Crystal & Symmetry & Theory & V/N [Å3/atom] \\
\hline
AgP3Se6 & #146 & r2SCAN+rVV10 & 23.7 \\